| Compound | Space group | Case | Theory | Remark | Result | observed |
|---|---|---|---|---|---|---|
| monoclinic TaNbS4 | Cm | 2D form, layer count 2 | PBE+D3(BJ) | - | mean distance to the nearest neighbour 2.462 Å; height between the outermost atoms 9.124 Å; mean spacing of the layers 5.956 Å | - |
| (010) orthorhombic IrPtGeSi surface | Pmc2_1 | 6.1 Å slab | DFT (PBE) | - | density of states within about 0.2 eV of the Fermi level 0.293 states/eV per atom | - |
| hexagonal Ge (germanium) | P6_3/mmc | (0001) face, 5.0 Å slab | revPBE | - | theoretical band gap 0.00 eV | - |
| monoclinic SiGe3S8 | C2 | neutral S vacancy (site 3 of 4), calculated in a cell of 24 atoms | DFT (PBE) | - | mean outward shift of the defect site's first shell of neighbours -0.325 Å; largest shift of a host atom 0.638 Å | - |
| KSbSe2 | P2/c | (001) surface, 12.5 Å film | DFT-LDA | doubtful: it includes the strain energy of another functional's geometry | surface energy 0.23 J/m2 | - |
| tetragonal MnCoPt3Ni3 | P-4m2 | - | DFT-LDA | - | lattice constant a 3.621 Å; lattice constant c 7.366 Å | - |
| Zn4SeS3 | Cm | - | HSE06+D3(BJ) | - | theoretical band gap 2.62 eV | - |
| tetragonal Pb4SnS4Se | I4mm | - | r2SCAN+rVV10 | - | hole mass (harmonic mean over directions) 0.202 m_e | - |
| (0001) rhombohedral InGaO3 surface | R-3 | 4.7 Å slab | DFT (PBEsol) | - | ionization potential 5.34 eV | - |
| ZnO | F-43m | - | WC | - | theoretical band gap 0.53 eV | band gap = 3.27 eV (zinc blende) |
| rhombohedral In2GaAlS6 | R3 | neutral Al antisite on the In site (site 2 of 2), calculated in a cell of 30 atoms | DFT (PBE) | doubtful | theoretical widest gap near the Fermi level 1.005 eV; theoretical gap between filled and empty levels 1.005 eV | - |
| tetragonal YCoGa5 | P4/mmm | neutral Ga vacancy (12-fold site), pure-element reservoirs, 28-atom supercell | r2SCAN meta-GGA | doubtful: it includes the strain energy of another functional's geometry | formation energy 1.26 eV | - |
| Bi2Sb2Se3Te3 | C2/m | - | revPBE+D3 | doubtful: it includes the strain energy of another functional's geometry | energy of mixing from Sb4Se3Te3 and Bi4Se3Te3 in the C2/m structure -3.374 meV/atom | - |
| trigonal In2GaSbAs2 | P3m1 | substitutional Sn on the As site (next to 3 Ga and 1 In), 1/8 substitution | DFT (PBEsol) | - | lattice constant a 4.308 Å; lattice constant c 10.77 Å; mean distance from the doped site to its 4 nearest neighbours 2.665 Å; change in volume per atom 1.279 % | - |
| ZrTiNbN3 | I4mm | neutral Nb-on-Ti antisite, under -1% of biaxial strain in the (001) plane, 30-atom cell, from the pure elements | DFT (PBE) | - | formation energy 1.31 eV | - |
| B2 cobalt monosilicide | - | substitutional Ru on the Co site, 1/16 substitution | DFT (PBEsol) | - | largest spin moment on one atom 0.700 μB | - |
| (001) fcc titanium surface | - | 12.2 Å slab | DFT (PBEsol) | - | surface energy 1.80 J/m2 | Ti (phase not stated): mean surface energy = 1.7 J/m² (high temperature, printed temperature unit doubtful) |
| orthorhombic Fe4Cu2PtNi | Amm2 | - | DFT (PBEsol) | - | magnetic moment 1.45 μB/atom | - |
| (001) orthorhombic Ir2Pd3 surface | Immm | 6.8 Å slab | DFT (PBEsol) | - | work function 4.89 eV | - |
| tetragonal SnGeS4 | I4_1/a | 2D form, layer count 3 | DFT-LDA | - | electron affinity 4.92 eV | - |
| WMoO6 | Pm | sheet, 2 layers | DFT (PBE) | doubtful | ionization potential 7.57 eV | - |
| (111) cubic Pd3Li surface | Pm-3m | 4.5 Å slab | DFT (PBE) | - | surface energy 1.19 J/m2 | - |
| tetragonal CuSnO2 | P4mm | 2D form, layer count 2 | PBE+D3(BJ) | doubtful | mean spacing of the layers 4.374 Å | - |
| (110) LT-TiPtGe surface | - | 10.6 Å slab | DFT (PBE) | - | surface energy 1.89 J/m2 | - |